Simulation summary

| crystal | symmetry | method | remark | result |
|---|---|---|---|---|
| CsLaHfO₄ | P4/nmm, No. 129 | r2SCAN | - | volume 17.4 Å³/atom |
| NiSnTe | Pmn2₁, No. 31 | r2SCAN | - | density 7.81 g/cm³; energy above competing phases 9 meV/atom; cohesive energy 3.64 eV/atom; states at Fermi level 0.39 per eV per atom |
| NaTiSe₂ | R3̄m, No. 166 | r²SCAN+rVV10 | - | energy of formation -1.40 eV/atom |
| MnTiBr5 | C2221 | r²SCAN+U+rVV10 | - | energy of formation -1.31 eV/atom |
| HgBO₂ | C2/c, No. 15 | r2SCAN | - | energy of formation -1.70 eV/atom |
| KAg(CO₃)F | Ima2, No. 46 | HSE06 | - | band gap by HSE06 1.62 eV |
| Be₂MnF₆ | I4/mmm, No. 139 | r²SCAN+U | the magnetic order is undecided | largest atomic moment 4.11 μB; magnetisation 0.00 T; lead of parallel spins over the best other order 0.0 meV per magnetic atom |
| Co2VO4(AsO4) | Amm2 | r²SCAN+U | - | net moment 0.00 μB/atom |
| sodium gadolinium sulfide | R3̄m, No. 166 | HSE06 | - | energy of formation -2.01 eV/atom |
| KPdCrF₆ | Imma, No. 74 | r²SCAN+U | - | volume 15.4 Å³/atom |
| ScRhS₃ | R3̄, No. 148 | r2SCAN | - | energy of formation -1.36 eV/atom |
| NaBa₂O₂Br | Imm2, No. 44 | r²SCAN+rVV10 | - | volume 24.6 Å³/atom |